Formula; Theory; Result
interstitial H inside the layer in free-standing monolayer 2H-MoS2; dielectric-dependent range-separated hybrid r2SCAN; "most stable charge state for E_F at midgap 1 e; maximum stable defect charge q_max 1 e; minimum stable defect charge q_min -1 e"
a vacancy of S in free-standing monolayer WS2 (2H) under 4% biaxial tension; r2SCAN+rVV10; most stable charge state for E_F at midgap 0.00 e